Computed values

Compound & Case & Method & Remark & Nuclear quadrupole coupling constant C_Q of ¹⁷O [MHz] & Electric field gradient asymmetry parameter \\
\hline
amorphous InGaZnO4 (a-InGaZnO4) & O atom (bonded to 1 Ga and 2 Zn; 3.61 Å from the defect) at an O vacancy (charge +2; the missing O was bonded to 1 In, 1 Ga and 1 Zn; nearest metals Zn at 2.3 Å, In at 2.6 Å, Ga at 2.7 Å, Zn at 3.2 Å and In at 3.4 Å) & r2SCAN & such values missed their lab check; a learned potential made the glass & 5.39 & 0.65 \\